DFT results

Formula & Space group & System & Theory & Remark & Result \\
\hline
amorphous Ga-Zn mixed oxide with a molar Ga-to-Zn ratio of 1:5 & - & O atom (bonded to 2 Ga and 1 Zn; 3.04 Å from the defect) at an O vacancy holding two H (charge 0; as two H on metals; the missing O was bonded to 2 Ga and 1 Zn; nearest metals Ga at 1.7 Å, Zn at 1.9 Å, Ga at 2.9 Å, Zn at 3.4 Å and Zn at 3.6 Å) & r²SCAN & not checked against measurements; a learned potential made the glass; includes a lasting rearrangement of the glass; with the core hole its sign may differ & initial-state chemical shift of the O 1s binding energy from its mean in the defect-free film -0.49 eV; initial-state chemical shift of the O 1s XPS binding energy from the same atom's defect-free value -0.51 eV \\
amorphous SiO2 film surface with an areal OH density of 4.1/nm² & - & reaction O-H* + WCl5 → O-WCl4* + HCl, A = 1.45 nm² per cell & optB88-vdW//r²SCAN+rVV10 & not checked against measurements; one patch of a glass that a learned potential made; the slab has a lower form & adsorbed-product state energy with respect to the isolated reactants -0.64 eV; ΔE, separated reactants → separated products -0.58 eV; ΔE_r for non-interacting reactants going to non-interacting products, with the surface annealed -0.72 eV; reaction energy for desorption of the gaseous product 0.06 eV \\
InGaZnO4 (amorphous, low density, 5.53 g/cm³) & - & Zn atom (bonded to 4 O; 2.96 Å from the defect) at an O vacancy holding one H (charge +1; as H on metal; the missing O was bonded to 1 In and 2 Ga; nearest metals Ga at 1.7 Å, In at 2.2 Å, Ga at 2.5 Å, Zn at 3.0 Å and Ga at 3.5 Å) & r²SCAN & not checked against measurements; a learned potential made the glass; without the cell's charged background, about 0.2 eV higher per unit of positive charge; with the core hole its sign may differ & initial-state chemical shift of the Zn 1s binding energy from its mean in the defect-free film -0.12 eV; initial-state chemical shift of the Zn 1s XPS binding energy from the same atom's defect-free value -0.05 eV \\
O on N's site in a stack of amorphous HfO2 between TiN(001) electrodes with 5.2 more O per nm² & - & 4.3 Å inside the electrode from interface 1, at a site bonded to 6 Ti, 8.6×10¹³ per cm² & r²SCAN & one site in one model; only its sign was checked against measurements & electron Schottky barrier shift (positive if the effective work function rises) -0.02 eV \\
Σ13 (510)[001] symmetric tilt grain boundary in diamond-cubic Si & - & - & r²SCAN & from thin grains and few k-points, so it can be tenths of an eV off; a lower structure may exist & highest occupied eigenvalue relative to the bulk VBM -0.27 eV; lowest unoccupied level relative to the bulk conduction band minimum 0.01 eV \\
amorphous Al2O3 film surface with an areal OH density of 7.2/nm² & - & reaction [C4H9O3P]H* + MoO2Cl2 → [C4H9O3P]MoO2Cl* + HCl at a full inhibitor layer of butylphosphonic acid (bound by BuPO3H2 + OH* → PC4H10O3* + H2O; 5.4 per nm²), less one molecule per cell,, 1.11 nm² surface unit cell, gas-phase pressure of 10 Pa & transition-state theory on r²SCAN+rVV10 & not checked against measurements; no saddle was found; one patch of a glass that a learned potential made; the products lie above the transition state; the reference layer relaxed to a lower form; the slab has a lower form; with estimated vibrations & log10 of the net rate per site in s⁻¹ at 250 °C, ignoring competing reactions 2.2; log10 of the net rate per site in s⁻¹ at 400 °C, ignoring competing reactions 1.5; log10 of the net rate per site in s⁻¹ at 550 °C, ignoring competing reactions 1.1 \\
a single Au adatom at a B step (with a triangular microfacet) of Au(111) & - & - & GGA-PBEsol & the same calculation in r2SCAN+rVV10 missed its lab check on metal adatoms & adsorption energy at the step foot, relative to the free atom (negative = bound) -3.492 eV \\
bare GaAs (110) substrate & - & surface As atom (bonded to 3 Ga; level with the surface's top heavy atom; one of 6 alike) & PBEsol ΔSCF on r²SCAN+rVV10 geometries & - & As 3d5/2 CLS relative to the substrate component -0.19 eV \\
Si2N2O-on-silicon system with (001) substrate orientation & - & Si atom (bonded to 2 N at 1.73 to 1.78 Å and 2 Si at 2.27 to 2.45 Å; 0.3 Å into the amorphous Si2N2O from the interface) in a stack & HSE06 ΔSCF & atoms' shifts narrowly missed their lab check; one small model of the interface; the frozen core made Si's shifts 12% too large in test molecules; includes this model's interface dipole & ΔBE(Si 2p) vs. the mean in the Si interior 0.98 eV \\
Mo/Si-terminated A15 Mo3Si(100) with a flat, clean surface & - & in-plane cell area 95 Å² & LAK + Boltzmann transport & the same calculation in r2SCAN missed its lab check on pure metals & diffusivity of surface scattering, 1 - p (0 if perfectly specular) 0.100; resistivity increase due to surface scattering times film thickness, per surface, for thick films, averaged over the direction of current flow 2.01 μΩ cm nm; thick-film resistivity increase times thickness per surface for current along the lower-resistivity of two perpendicular in-plane axes 1.73 μΩ cm nm; Δρ·d per surface (thick-film limit, current along the higher-resistivity of two orthogonal in-plane axes) 2.29 μΩ cm nm; complement of the specularity parameter, 1 - p, before structural relaxation (0 for specular scattering) 0.119; (ρ − ρ_bulk)·d per surface of a thick film in the fully diffuse limit 20.15 μΩ cm nm \\
cubic BAs & F-43m, no. 216 & ruthenium substituting for boron (RuB) & r²SCAN with HSE06 band edges & - & highest stable charge state 1 e; q_min (lowest stable charge state) -1 e \\
amorphous indium gallium zinc oxide with an atomic ratio of In:Ga:Zn = 4:2:3 & - & O atom (bonded to 3 In at 2.12 to 2.21 Å), quenched sample no. 5, free of defects & LAK on r²SCAN geometries & such values missed their lab check; a learned potential made the glass & ¹⁷O C_Q 3.59 MHz \\
gas-phase reaction CH3CH(CH3)CH2CH(CH3)CH3 → CH3CH(CH3)CH2CHCH3 + CH3 & - & - & ωB97M-V//PBE0-D3(BJ) & not checked against measurements & ΔH_298K of reaction 365.6 kJ/mol \\
interstitial H near the Al2O3/GaN(0001) interface & - & a-Al2O3 on N-face GaN(000-1), interface 2, 4.6 Å into the a-Al2O3, 1 O neighbours for q = +1, 1 Al for q = -1 & r²SCAN & one site in one model; a metastable level in HSE06; the same calculation in HSE06 missed its lab check & Fermi level position above the GaN VBM where the stable charge state changes between 0 and -1 0.61 eV \\
oxygen vacancy with 2 adjacent Hf replaced by 2 La near the interface between amorphous HfO2 and amorphous In2O3 & - & a-HfO2 side of interface 1, d = 0.0 Å & r²SCAN & one site in one model; shallow levels aren't counted; the defect moves or rebonds away from this site & lowest-formation-energy charge state with the Fermi level at the valence band edge of amorphous In2O3 2 e; defect charge state with the Fermi level at the conduction band edge of amorphous In2O3 0.00 e \\
TiSi2 & Cmcm, no. 63 & Si randomly substituted for Ti, c = 3.0/100 per lattice site, or 9% relative to Ti sites only, static ions, directional average & r²SCAN + Kubo-Greenwood on PBEsol geometries & not checked against measurements; many defects may have changed form on relaxing & ρ_0 89.2 μΩ cm; ρ_res/c (c = defect concentration) 29 μΩ cm per % of sites \\